Calculated properties

Formula; Symmetry; Method; Result
CaGeAs2; I-42d; r2SCAN+rVV10; "density 4.34 g/cm3; formation energy with respect to competing phases 119 meV atom⁻¹; cohesive energy (E_coh) 3.70 eV atom⁻¹"
MgSb₂Te₄; R3̄m, rhombohedral; r2SCAN+rVV10; "density 5.92 g/cm3; formation energy with respect to competing phases 14 meV atom⁻¹; cohesive energy (E_coh) 2.86 eV atom⁻¹"
Fe₂Rh; I4/mmm, tetragonal; DFT-r2SCAN; "density 9.24 g/cm3; formation energy with respect to competing phases 3 meV atom⁻¹; cohesive energy (E_coh) 5.12 eV atom⁻¹; DOS(EF) 0.50 per eV per atom"
IST; Immm, orthorhombic; r2SCAN+rVV10; "density 6.92 g/cm3; formation energy with respect to competing phases 43 meV atom⁻¹; cohesive energy (E_coh) 2.94 eV atom⁻¹; DOS(EF) 0.27 per eV per atom"
Li₈O(O₂)₃; P6̄m2, hexagonal; DFT-r2SCAN; "density 2.32 g/cm3; cohesive energy (E_coh) 3.73 eV atom⁻¹"
Nb2V2O5; C2/m; r2SCAN+U; density 6.07 g/cm3
Hg₃TeO₆; Ia3̄d, cubic; r2SCAN+rVV10; "density 8.98 g/cm3; formation energy with respect to competing phases 62 meV atom⁻¹; cohesive energy (E_coh) 2.88 eV atom⁻¹"
Ba₂Pb(TeO₃)₃; P3, trigonal; r2SCAN+rVV10; "density 6.13 g/cm3; formation energy with respect to competing phases 93 meV atom⁻¹; cohesive energy (E_coh) 4.46 eV atom⁻¹"
Pb₃Sn; P4/mmm, tetragonal; r2SCAN+rVV10; "density 10.40 g/cm3; formation energy with respect to competing phases 51 meV atom⁻¹; cohesive energy (E_coh) 3.14 eV atom⁻¹; DOS(EF) 0.46 per eV per atom"
Ti₆Sn₂C; P3̄m1, trigonal; DFT-r2SCAN; "density 6.01 g/cm3; cohesive energy (E_coh) 5.21 eV atom⁻¹; DOS(EF) 0.54 per eV per atom"
Mg6VO7; R-3; r2SCAN+U; "density 3.88 g/cm3; formation energy with respect to competing phases 9 meV atom⁻¹"
HfTaNb₂C₃N; P4/mmm, tetragonal; DFT-r2SCAN; "density 10.89 g/cm3; formation energy with respect to competing phases 23 meV atom⁻¹; cohesive energy (E_coh) 7.82 eV atom⁻¹; DOS(EF) 0.37 per eV per atom"